Calculated properties

r2SCAN+rVV10 predicts that the reaction P=O + H2 → P(H)-OH of one molecule with one P=O bond in BPSG dielectric containing three boron and two phosphorus atoms per 14 silicon atoms (represented by Si$_{28}$B$_6$P$_4$O$_{75}$) (at one 1.46 Å bond picked for a low transition state, with the attacked P bonded to O at 1.46, O at 1.56, O at 1.57 and O at 1.58 Å, and the double bond's O to 1 P) (remark: not checked against measurements; the glass is a bond-switching model) has a reactant complex energy with respect to the isolated molecule and the empty glass of 0.20 eV.